[HSE06@PBE] ordered W0.5Mo0.5Se2, two-dimensional (2D) nanosheet, +1% in-plane biaxial strain: E_vac − E_CBM = 3.6 eV